Computed values

crystal	symmetry	method	result	lab value
Cs2VMnF6	Fm-3m	PBEsol+U	Hill-averaged Poisson ratio 0.287; polycrystalline longitudinal sound velocity 4.723 km s⁻¹; speed of sound (shear waves, polycrystal) 2.580 km s⁻¹; Debye temperature (elastic) 341.3 K	-
Rb2CaCdF6	Fm-3m	DFT (PBEsol)	Hill-averaged Poisson ratio 0.306; polycrystalline longitudinal sound velocity 4.657 km s⁻¹; speed of sound (shear waves, polycrystal) 2.463 km s⁻¹; Debye temperature (elastic) 316.9 K	-
YPd7	Fm-3m	DFT (PBEsol)	Hill-averaged Poisson ratio 0.356; polycrystalline longitudinal sound velocity 4.681 km s⁻¹; speed of sound (shear waves, polycrystal) 2.213 km s⁻¹; Debye temperature (elastic) 296.9 K	-
Hf2MoFe	Fm-3m	DFT (PBEsol)	Hill-averaged Poisson ratio 0.336; polycrystalline longitudinal sound velocity 4.515 km s⁻¹; speed of sound (shear waves, polycrystal) 2.244 km s⁻¹; Debye temperature (elastic) 295.7 K	-
Ba2GaSbO6	Fm-3m	DFT (PBEsol)	Hill-averaged Poisson ratio 0.255; polycrystalline longitudinal sound velocity 6.151 km s⁻¹; speed of sound (shear waves, polycrystal) 3.525 km s⁻¹; Debye temperature (elastic) 496.1 K	-
CdZrZnSn	Pmmm	DFT (PBEsol)	Hill-averaged Poisson ratio 0.276; polycrystalline longitudinal sound velocity 4.468 km s⁻¹; speed of sound (shear waves, polycrystal) 2.484 km s⁻¹; Debye temperature (elastic) 307.0 K	-
Y3ZrO	Pm-3m	DFT (PBEsol)	Hill-averaged Poisson ratio 0.294	-
Cr2MoRh6Pt3	C2/m	DFT (PBEsol)	Hill-averaged Poisson ratio 0.254; polycrystalline longitudinal sound velocity 5.935 km s⁻¹; speed of sound (shear waves, polycrystal) 3.406 km s⁻¹; Debye temperature (elastic) 469.9 K	-
Ti2Al3Ag3	Pm	PET-OMat-S (machine-learned potential)	Hill-averaged Poisson ratio 0.321; polycrystalline longitudinal sound velocity 5.060 km s⁻¹; speed of sound (shear waves, polycrystal) 2.596 km s⁻¹; Debye temperature (elastic) 338.3 K	-
Sr3MgN	Pm-3m	hybrid DFT (HSE06)	Hill-averaged Poisson ratio 0.240; polycrystalline longitudinal sound velocity 4.410 km s⁻¹; speed of sound (shear waves, polycrystal) 2.580 km s⁻¹; Debye temperature (elastic) 271.7 K	-
CsCl-type CsBr	-	DFT (LDA)	Hill-averaged Poisson ratio 0.258; polycrystalline longitudinal sound velocity 2.743 km s⁻¹; speed of sound (shear waves, polycrystal) 1.567 km s⁻¹; Debye temperature (elastic) 158.0 K	Poisson's ratio = 0.27, longitudinal speed of sound = 2.491 km/s (CsCl type, single crystal, 286 K, Hill average of single-crystal constants, ultrasonic pulse), transverse speed of sound = 1.413 km/s (CsCl type, single crystal, 286 K, Hill average of single-crystal constants, ultrasonic pulse), Debye temperature = 136.6 K (CsCl structure, 300 K, from elastic constants, Hill average of single-crystal constants)
Cs2MgCdBr6	Fm-3m	DFT (PBEsol)	Hill-averaged Poisson ratio 0.276; polycrystalline longitudinal sound velocity 3.264 km s⁻¹; speed of sound (shear waves, polycrystal) 1.814 km s⁻¹; Debye temperature (elastic) 190.2 K	-